First-principles data

formula	symmetry	theory	energy relative to the Pna21 structure [meV/atom]
ordered Mg0.5Zn0.5O	R-3m	rigid-ion Morse (force field)	-94.11